First-principles data

At the DFT (LDA) level, Ni (Fm-3m) (biaxially strained by +1.5% in the (110) plane) shows a density of states within about 0.2 eV of the Fermi level of 1.684 states/eV per atom, a mean Fermi velocity of 2.812 10⁵ m/s, a spin polarisation near the Fermi level of -78.88 %, a largest spin moment on one atom of 0.609 μB, a magnetocrystalline anisotropy (positive for an easy axis) of 0.027 meV/atom and a magnetocrystalline anisotropy per volume (positive for an easy axis) of 0.423 MJ/m³. Measurements on unstrained Ni (Fm-3m) find a magnetic anisotropy constant of -0.0048 MJ/m³ (298 K, typical value). Measurements on unstrained Ni (fcc, Fm-3m) find an ordered moment of 0.6 μB (for Ni, 0 K, neutron diffraction).